DFT results

formula & functional & nearest-neighbour Pt-Pt distance [angstrom] \\
\hline
face-centered cubic Pt & rev-vdW-DF2 & 2.796 \\